optB88-vdW//rev-vdW-DF2 predicts that the surface reaction Rh(hfac)(CO)<sub>2</sub>* -> Rh(hfac)(CO)* + CO* over the (211) facet of Rh precovered with 5.6 Al per nm² (1.78 nm² cell, hfac: hexafluoroacetylacetonate) (remark: the same calculation in rev-vdW-DF2 missed its lab check on clean surfaces' barriers; it binds differently on the clean surface) has a ΔE<sub>a</sub>,app (covered − clean), with gas-phase reference states of -1.57 eV.
RPBE//rev-vdW-DF2 gives adsorbed CH<sub>3</sub>CH<sub>2</sub>I → adsorbed CH<sub>3</sub>CHI + adsorbed H on Ru(0001) bearing 3.1 Me-amd ligands per nm² (1.59 nm² cell, Me-amd: N,N'-dimethylacetamidinate) (remark: the barrier may be too high, as the path starts above the reactants' lowest state; the clean surface's cell may differ in width; the clean surface's value is doubtful; further bonds break past the saddle) a ΔE<sub>a</sub>,app (covered − clean), with gas-phase reference states of 3.56 eV.
optB88-vdW//rev-vdW-DF2 gives *H<sub>2</sub>O → *OH + *H on C<sub>6</sub>H<sub>6</sub>*-precovered Mo(110), 1.7 C<sub>6</sub>H<sub>6</sub>* nm⁻² (1.75 nm² of surface per periodic cell) (remark: the same calculation in rev-vdW-DF2 missed its lab check on clean surfaces' barriers; the clean surface's cell may differ in width) a ΔE<sub>a</sub>,app (covered − clean), with gas-phase reference states of 0.08 eV.
r2SCAN+rVV10//rev-vdW-DF2 predicts that the reaction Ir(hfac)(CO)2* + O* → Ir(CF3C(O)CC(CF3)O)(CO)2* + OH* on Ir(211) precovered with 5.5 O per nm² (1.82 nm² cell, hfac: hexafluoroacetylacetonate) (remark: the same calculation in rev-vdW-DF2 missed its lab check on clean surfaces' barriers; the layer rearranges into a higher form than its reference, and a lower one may exist; the search may have missed a lower arrangement of the layer; the clean surface's cell may differ in width) has a ΔE<sub>a</sub>,app (covered − clean), with gas-phase reference states of 2.36 eV.
RPBE//rev-vdW-DF2 gives the surface reaction Ti(CH<sub>3</sub>)Cl<sub>3</sub>(ad) → Ti(CH<sub>2</sub>)Cl<sub>3</sub>(ad) + H(ad) on the Si termination of C54-TiSi<sub>2</sub>(111) in the presence of 5.9 preadsorbed I atoms per nm² (1.36 nm² of surface per periodic cell) (remark: the layer has a lower arrangement that the search missed; the surface itself rearranges; it binds differently on the clean surface) a ΔE<sub>a</sub>,app (covered − clean), with gas-phase reference states of 1.82 eV.